First-principles data

* TlAlF4 (thallium tetrafluoroaluminate) (P4/mmm): DFT-LDA energy relative to the I4/mcm phase 8.48 meV atom⁻¹
* cubic lanthanum aluminate: AM05 (remark: doubtful: it includes the strain energy of another functional's geometry) energy relative to the I4/mcm phase 5.75 meV atom⁻¹
* hexagonal YAlO3 (P63/mmc): GGA-PBEsol energy relative to the I4/mcm phase 87.82 meV atom⁻¹
* CsCl-type indium monoselenide: PET-MAD-S 1.6 (machine-learned potential) energy relative to the I4/mcm phase 349.4 meV atom⁻¹
* fluorite-type Al2Cu (Fm-3m): EAM (force field) energy relative to the I4/mcm phase 233.2 meV atom⁻¹
* MnSi2 (manganese disilicide) (Fm-3m): DFT-LDA (remark: doubtful) energy relative to the I4/mcm phase 210.9 meV atom⁻¹
* cubic SrRuO3 (Pm-3m): GGA-PBE (remark: doubtful: it includes the strain energy of another functional's geometry) energy relative to the I4/mcm phase 31.22 meV atom⁻¹
* cubic cesium lead bromide (Pm-3m): GGA-PBE (remark: doubtful: it includes the strain energy of another functional's geometry) energy relative to the I4/mcm phase 12.52 meV atom⁻¹
* SrHfO3 (strontium hafnate) (Cmcm): AM05 (remark: doubtful: it includes the strain energy of another functional's geometry) energy relative to the I4/mcm phase -1.98 meV atom⁻¹
* TlSe (F-43m): PET-OMat-S (machine-learned potential) energy relative to the I4/mcm phase 97.89 meV atom⁻¹
* InTe (indium monotelluride) (Pm-3m): revPBE (remark: doubtful: it includes the strain energy of another functional's geometry) energy relative to the I4/mcm phase 218.8 meV atom⁻¹